Calculations on NbRuCa2O6 in #123 with SevenNet-l3i5 (machine-learned potential) yield a mean atomic volume of 12.8 Å³/atom.
With PBEsol, we obtain for NaNiO2 in Cmcm (spins ferromagnetic) a lattice parameter a of 2.839 Å, a lattice parameter c of 10.43 Å, a mass density of 4.801 g/cm3 and a mean distance to the closest neighbouring atom of 2.010 Å. In experiments on NaNiO2 (monoclinic low-temperature form, C2/m), the density is 4.72 g/cm³.
Calculations on ordered Ge0.125Si0.875 in #6 (-2.4% strain applied along the [001] axis) with r²SCAN yield a lattice parameter a of 6.379 Å, a b lattice parameter of 3.873 Å, a lattice parameter c of 6.502 Å, a mass density of 2.783 g/cm3, a mean distance to the closest neighbouring atom of 2.332 Å and a minimum distance from Ge to its nearest neighbors of 2.366 Å.
With PBE, we obtain for cubic Laves phase NaAu2 (constrained to the Au2Bi lattice) (remark: without LO-TO splitting) an ω_max(Γ) of 166 1/cm.
Calculations on Hg2BaP2 in #139 with PBEsol yield a mass density of 8.232 g/cm3, a mean distance to the closest neighbouring atom of 2.712 Å, a lattice parameter a of 4.470 Å, a lattice parameter c of 12.12 Å and a mean bond length between the Hg site and its 4 nearest neighbours of 2.974 Å.
Calculations on NbLaO4 in #115 with revPBE (remark: doubtful: it includes the strain energy of another functional's geometry) yield an E_f of -2.64 eV/atom.
With PBEsol, we obtain for Al3As2Sb in #44 (+1% isotropic strain within the (001) plane) a theoretical energy band gap of 0.96 eV.
Calculations on MnSe2O6 in #14 (-1.5% strain applied along the [001] axis) with PET-OMat-S (machine-learned potential) yield a mean atomic volume of 14.7 Å³/atom.